We ran PET-OMAD-S+D3(BJ) (machine-learned potential) on a neutral vacancy on the Te sublattice (VTe) (next to 1 Cd and 3 Zn) in Cd4Zn4S5Te3 (No. 156) (48-atom supercell, referenced to the pure elements) and found that its E_form is 2.4 eV.
When In3SnBi (No. 11) is calculated with r²SCAN, the cell volume per atom is 29 Å³ per atom.
We ran GAM on CoAgAl3 (No. 156) and found that its density of states within about 0.4 eV of the Fermi energy is 0.359 states/eV per atom.
We ran SevenNet-l3i5 (machine-learned potential) on Sc-site In (InSc) (8-fold site) in Sc5Si3 (No. 193) (sublattice concentration 1/30) and found that its substitution energy E_sub is 1.5 eV.